* rhombohedral Al₄C₃ (R3̄m): PBEsol, with HSE06's band energies (remark: not converged) c-axis hole mobility (tetragonal, trigonal or hexagonal crystal) 16 cm2/V·s, hole mobility along the highest-mobility axis (full matrix elements) 23 cm2/V·s, ab-plane hole mobility μh for tetragonal, trigonal or hexagonal symmetry 23 cm2/V·s